DFT results

## amorphous phase of In-Ga-Zn-O with 1:4:1 cation stoichiometry, Ga atom (bonded to 4 O; 3.03 Å from the defect) at an O vacancy holding two H (charge 0; as two H on metals; the missing O was bonded to 3 Ga; nearest metals Ga at 2.1 Å, Ga at 2.3 Å, Ga at 2.9 Å, Zn at 3.0 Å and Ga at 3.2 Å)
LAK on r2SCAN geometries results
remark: such values missed their lab check; a learned potential made the glass; includes a lasting rearrangement of the glass
⁷¹Ga C_Q: -17.6 MHz

## amorphous oxide of In and Ga in the atomic ratio 1:2, Ga atom (bonded to 4 O; to 5 O without the defect; 2.45 Å from the defect) at an O vacancy (charge 0; the missing O was bonded to 3 Ga; nearest metals Ga at 1.5 Å, Ga at 1.5 Å, Ga at 2.4 Å, Ga at 3.0 Å and Ga at 3.0 Å)
DFT (r2SCAN) results
remark: such values missed their lab check; a learned potential made the glass
⁷¹Ga C_Q: 23.7 MHz
quadrupolar asymmetry: 0.54

## amorphous oxide of Ga and Zn in the atomic ratio 2:1, Ga atom (bonded to 5 O; to 4 O without the defect; 2.87 Å from the defect) at interstitial H (charge -1; as H on metal; nearest metals Zn at 1.6 Å, Ga at 1.9 Å, Ga at 2.9 Å, Ga at 2.9 Å and Ga at 3.0 Å)
LAK on r2SCAN geometries results
remark: such values missed their lab check; a learned potential made the glass; usually not the lowest form at this charge
⁷¹Ga C_Q: 11.6 MHz

## amorphous-phase Ga$_{2}$O$_{3}$, Ga atom (bonded to 4 O; to 5 O without the defect; 2.10 Å from the defect) at an O vacancy (charge 0; the missing O was bonded to 3 Ga; nearest metals Ga at 2.1 Å, Ga at 2.1 Å, Ga at 2.3 Å, Ga at 3.0 Å and Ga at 3.2 Å)
LAK on r2SCAN geometries results
remark: such values missed their lab check; a learned potential made the glass
⁷¹Ga C_Q: 16.7 MHz

## amorphous oxide of Ga and Zn in the atomic ratio 5:1, Ga atom (neighbours O at 1.82, 1.86 and 1.88 Å; H at 1.55 Å; nearest metal Ga at 3.14 Å; 1.55 Å from the defect) at an O vacancy holding one H (charge +1; as H on metal; the missing O was bonded to 3 Ga; nearest metals Ga at 1.8 Å, Ga at 2.3 Å, Ga at 3.1 Å, Zn at 3.1 Å and Ga at 3.5 Å)
LAK on r2SCAN geometries results
remark: such values missed their lab check; a learned potential made the glass
⁷¹Ga C_Q: -24.1 MHz
quadrupolar asymmetry: 0.19

## amorphous oxide of Ga and Zn in the atomic ratio 1:5, Ga atom (bonded to 4 O; 2.72 Å from the defect) at an O vacancy (charge +2; the missing O was bonded to 1 Ga and 2 Zn; nearest metals Zn at 2.2 Å, Zn at 2.3 Å, Ga at 2.7 Å, Ga at 3.1 Å and Zn at 3.3 Å)
DFT (r2SCAN) results
remark: such values missed their lab check; a learned potential made the glass; includes a lasting rearrangement of the glass
⁷¹Ga C_Q: 17.8 MHz
quadrupolar asymmetry: 0.63

## amorphous phase of In-Ga-Zn-O with 1:3:6 cation stoichiometry, Ga atom (neighbours O at 1.80, 1.84 and 1.91 Å; H at 1.60 Å; nearest metal Zn at 2.72 Å; 1.6 Å from the defect) at an O vacancy holding two H (charge 0; as two H on metals; the missing O was bonded to 2 Ga and 1 Zn; nearest metals Ga at 1.8 Å, Ga at 1.9 Å, Zn at 2.5 Å, Ga at 2.6 Å and Zn at 3.2 Å)
HSE06 on r2SCAN geometries results
remark: such values missed their lab check; a learned potential made the glass
⁷¹Ga C_Q: 16.2 MHz
quadrupolar asymmetry: 0.79

## amorphous In-Ga oxide (In:Ga = 1:1), Ga atom (bonded to 4 O; 3.95 Å from the defect) at an O vacancy holding one H (charge -1; as H on metal; the missing O was bonded to 2 In and 1 Ga; nearest metals Ga at 1.9 Å, In at 2.3 Å, In at 2.5 Å, In at 3.6 Å and Ga at 3.7 Å)
LAK on r2SCAN geometries results
remark: such values missed their lab check; a learned potential made the glass; it may ionize in a larger cell; metals trap two of the electrons, and in HSE06 such forms are almost never as stable as charge +1
⁷¹Ga C_Q: -20.7 MHz

## amorphous In-Ga-Zn oxide (In:Ga:Zn = 2:3:1), Ga atom (bonded to 4 O; 3.89 Å from the defect) at an O vacancy holding one H (charge +1; as H on metal; the missing O was bonded to 2 In, 1 Ga and 1 Zn; nearest metals Ga at 2.1 Å, In at 2.2 Å, Zn at 2.3 Å, In at 2.9 Å and Ga at 3.5 Å)
HSE06 on r2SCAN geometries results
remark: such values missed their lab check; a learned potential made the glass
⁷¹Ga C_Q: 11.2 MHz

## amorphous phase of In-Ga-Zn-O with 3:2:1 cation stoichiometry, Ga atom (bonded to 5 O; 3.54 Å from the defect) at an O vacancy (charge 0; the missing O was bonded to 1 In and 2 Ga; nearest metals Ga at 1.5 Å, In at 1.9 Å, Ga at 2.2 Å, Ga at 3.4 Å and Ga at 3.5 Å)
HSE06 on r2SCAN geometries results
remark: such values missed their lab check; a learned potential made the glass
⁷¹Ga C_Q: 12.6 MHz

## amorphous Ga-Zn oxide (Ga:Zn = 1:1), Ga atom (with a share of the trapped electrons; neighbours O at 1.86, 1.91 and 1.93 Å; nearest metal Zn at 2.43 Å; 1.45 Å from the defect) at an O vacancy (charge 0; the missing O was bonded to 1 Ga and 2 Zn; nearest metals Ga at 1.4 Å, Zn at 1.5 Å, Zn at 1.8 Å, Ga at 3.3 Å and Ga at 3.4 Å)
LAK on r2SCAN geometries results
remark: such values missed their lab check; a learned potential made the glass
⁷¹Ga C_Q: -23.5 MHz
quadrupolar asymmetry: 0.34

## amorphous oxide of Ga and Zn in the atomic ratio 1:2, Ga atom (bonded to 4 O and 1 H; to 4 O without the defect; 1.92 Å from the defect) at an O vacancy holding two H (charge +2; as one H on metal and a hydroxyl; the missing O was bonded to 2 Ga and 1 Zn; nearest metals Ga at 1.9 Å, Ga at 1.9 Å, Ga at 2.9 Å, Zn at 3.0 Å and Zn at 3.3 Å)
LAK on r2SCAN geometries results
remark: such values missed their lab check; a learned potential made the glass
⁷¹Ga C_Q: -8.2 MHz

## amorphous phase of In-Ga-Zn-O with 1:1:2 cation stoichiometry, Ga atom (bonded to 4 O; 3.47 Å from the defect) at an O vacancy holding one H (charge +1; as H on metal; the missing O was bonded to 2 Ga and 1 Zn; nearest metals Ga at 1.7 Å, Zn at 2.1 Å, Ga at 2.4 Å, Zn at 3.5 Å and Zn at 3.6 Å)
DFT (r2SCAN) results
remark: such values missed their lab check; a learned potential made the glass
⁷¹Ga C_Q: 12.7 MHz
quadrupolar asymmetry: 0.79

## amorphous oxide of In and Ga in the atomic ratio 1:5, Ga atom (bonded to 4 O; 3.86 Å from the defect) at interstitial H (charge -1; as a hydroxyl; nearest metals Ga at 2.2 Å, Ga at 2.3 Å, In at 2.7 Å, Ga at 3.3 Å and Ga at 3.6 Å)
LAK on r2SCAN geometries results
remark: such values missed their lab check; a learned potential made the glass; the structure isn't a minimum in HSE06; it may ionize in a larger cell; metals trap two of the electrons, and in HSE06 such forms are almost never as stable as charge +1
⁷¹Ga C_Q: 14.3 MHz